Calculated properties

Crystal	Method	Remark	VBO (CdSe relative to GdAlO3) [eV]	CBO (CdSe relative to GdAlO3) [eV]
F-43m CdSe(110) on Pnma GdAlO3(001)	r2SCAN+rVV10 with HSE06 band edges	4f levels left out	1.99	-3.46